First-principles data

compound  symmetry  method  bulk modulus [GPa]
SrScC3  C2/m  r2SCAN+rVV10  64
In9Sn7OTe15  R3m  r2SCAN+rVV10  44
Ag6(SO4)(SeO4)F2  F-43m  r2SCAN+rVV10  65
ScTa2AlB4  P63/mmc  r²SCAN  215